{"compound": "clean InSb(110) surface", "system": "neutral S atom on Sb's site, 1.80 nm² cell", "method": "r2SCAN+rVV10", "remark": "this method missed its lab check", "E(top layer) − E(layer 6) [eV]": -0.61, "E(layer 2) − E(layer 6) [eV]": -0.24, "segregation energy from the 6th to the 3rd atomic layer, negative if favorable [eV]": 0.02, "segregation energy from the sixth to the fourth atomic layer, negative if favourable [eV]": -0.06}
{"compound": "InP (001) (clean, 2x4 mixed-dimer reconstruction)", "system": "neutral B atom on In's site, 2.77 nm² cell", "method": "rev-vdW-DF2//r2SCAN+rVV10", "remark": "r2SCAN+rVV10 missed its lab check", "E(top layer) − E(layer 6) [eV]": 0.58, "segregation energy from the sixth atomic layer to the second atomic layer (a fourfold site next to two cations) (negative if favourable) [eV]": 0.23, "segregation energy from the sixth atomic layer to the second atomic layer (a threefold site next to one cation) (negative if favourable) [eV]": 0.05, "segregation energy from the sixth to the fourth atomic layer, negative if favourable [eV]": -0.28}